compound & system & method & remark & effective correlation energy U_eff at charge state +1 [eV] \\
\hline
substitutional N on an O site near the amorphous HfO$_{2}$/amorphous InGa$_{3}$Zn$_{2}$O$_{8}$ interface & a-InGa$_{3}$Zn$_{2}$O$_{8}$ side, 1.5 Å from interface 1, local coordination 2 Ga + 1 Hf & TASK & one site in one model; includes a wider rearrangement of the stack; not converged with the cell's size; an unsure charge correction; the same calculation in HSE06 missed its lab check & 1.24 \\
interstitial C near the interface of nitrided SiO2 on the polar faces of 4H-SiC & 2.2 Å into the amorphous SiO2 from interface 2, the C face, (000-1), of 4H-SiC against nitrided SiO2, bonded to 1 O + 1 Si at charge +2, bonded to 1 O + 2 Si at charge -2 & r2SCAN meta-GGA & one site in one model; includes a wider rearrangement of the stack; not converged with the cell's size; the same calculation in HSE06 missed its lab check & -0.85 \\